Calculated properties

With DFT (LDA), we obtain for tetragonal CsMg4PAs2 in P4/mmm (-2% biaxial strain in the (100) plane) a V/N of 23.9 Å^3/atom.
With DFT-r2SCAN, we obtain for tetragonal LuInV2O8 in I-4m2 an enthalpy of formation of -2.73 eV per atom.